Crystal; Symmetry; Case; Theory; Remark; Result
2H-AlN; -; zirconium atom occupying an aluminum lattice site neighboring a titanium atom occupying an aluminum lattice site, charge -1, spin 1/2, about Cs symmetry, nucleus: Al with 4 N at 1.84 to 1.90 Å, 3.27 Å from the atom with the most spin, mean of 2 alike; r²SCAN on HSE06 geometries; the ground state is unsure; "aluminum-27 nuclear quadrupole coupling eQV_zz/h -2.75 MHz; N↑ − N↓ in the atom's Voronoi cell 0.005 electrons"
sapphire (Al2O3); -; rhodium interstitial, charge +2, spin 1/2, about Ci symmetry, nucleus: Al with 6 O at 1.80 to 2.09 Å and 1 Rh at 2.27 Å, 2.27 Å from the atom with the most spin, mean of 2 alike; PBEsol on HSE06 geometries; -; "aluminum-27 nuclear quadrupole coupling eQV_zz/h -3.79 MHz; N↑ − N↓ in the atom's Voronoi cell -0.003 electrons"
wurtzite GaN; -; zinc atom occupying a gallium lattice site neighboring an aluminum atom occupying a gallium lattice site, charge 0, spin 1/2, about C1 symmetry, nucleus: Al with 4 N at 1.86 to 1.91 Å, part of the defect, 3.83 Å from the atom with the most spin; DD-PBE0 on HSE06 geometries; -; "aluminum-27 nuclear quadrupole coupling eQV_zz/h -2.67 MHz; N↑ − N↓ in the atom's Voronoi cell -0.001 electrons"
A-type La2O3; -; aluminum atom occupying a lanthanum lattice site neighboring an aluminum atom occupying a lanthanum lattice site, charge +1, spin 1/2, about C1 symmetry, nucleus: Al with 4 O at 1.77 to 1.85 Å and 1 Al at 2.65 Å, part of the defect, 3.35 Å from the atom with the most spin; PBEsol on HSE06 geometries; -; "aluminum-27 nuclear quadrupole coupling eQV_zz/h 11.3 MHz; N↑ − N↓ in the atom's Voronoi cell -0.002 electrons"
quartz (SiO2); No. 154; zirconium atom occupying a silicon lattice site neighboring an aluminum atom occupying a silicon lattice site, charge 0, spin 1/2, about C1 symmetry, nucleus: Al with 4 O at 1.69 to 1.80 Å, part of the defect, 1.8 Å from the atom with the most spin; r²SCAN on HSE06 geometries; HSE06, which gave the structure, may spread the hole too far; "aluminum-27 nuclear quadrupole coupling eQV_zz/h 13.9 MHz; N↑ − N↓ in the atom's Voronoi cell -0.012 electrons"
monoclinic ZrO2; No. 14; chlorine atom occupying an oxygen lattice site neighboring an aluminum atom occupying a zirconium lattice site, charge -1, spin 1/2, on the O site with 3 Zr at a mean 2.09 Å, about C1 symmetry, nucleus: Al with 5 O at 1.82 to 2.03 Å and 1 Cl at 2.33 Å, part of the defect, 4.64 Å from the atom with the most spin; DD-PBE0 on HSE06 geometries; the sign means little, as η is near 1; aluminum-27 nuclear quadrupole coupling eQV_zz/h -4.06 MHz
cubic Y2O3; No. 206; aluminum atom occupying an yttrium lattice site neighboring an aluminum atom occupying an yttrium lattice site, charge -1, spin 1/2, on the Y site with 6 O at a mean 2.28 Å and the Y site with 6 O at a mean 2.28 Å, about C1 symmetry, nucleus: Al with 4 O at 1.81 to 1.89 Å, part of the defect, 6.27 Å from the atom with the most spin; hybrid DFT (HSE06); -; "aluminum-27 nuclear quadrupole coupling eQV_zz/h -6.21 MHz; EFG asymmetry parameter η 0.32; N↑ − N↓ in the atom's Voronoi cell 0.000 electrons"
tetragonal GeO2; -; nitrogen atom occupying an oxygen lattice site neighboring an aluminum atom occupying a germanium lattice site, charge +1, spin 1/2, about C1 symmetry, nucleus: Al with 5 O at 1.76 to 1.97 Å and 1 N at 1.89 Å, part of the defect, 1.89 Å from the atom with the most spin; DD-PBE0 on HSE06 geometries; this charge is never the stable one; "aluminum-27 nuclear quadrupole coupling eQV_zz/h 6.39 MHz; N↑ − N↓ in the atom's Voronoi cell 0.000 electrons"
3C-SiC; F-43m; Al on Si's site next to a vacancy of C, 3C polytype, charge 0, spin 1/2, about Cs symmetry, nucleus: Al with 3 C at 1.96 to 1.97 Å, part of the defect, 3.1 Å from the atom with the most spin; DD-PBE0 on HSE06 geometries; -; "aluminum-27 nuclear quadrupole coupling eQV_zz/h 22.4 MHz; N↑ − N↓ in the atom's Voronoi cell 0.026 electrons"
Ge-I; -; nitrogen substitutional neighboring an aluminum substitutional, at the measured lattice, charge -1, spin 1/2, about Cs symmetry, nucleus: Al with 1 N at 1.90 Å and 3 Ge at 2.49 to 2.54 Å, part of the defect, 3.61 Å from the atom with the most spin; DD-PBE0 on HSE06 geometries; this charge is never the stable one; "aluminum-27 nuclear quadrupole coupling eQV_zz/h -6.22 MHz; N↑ − N↓ in the atom's Voronoi cell 0.012 electrons"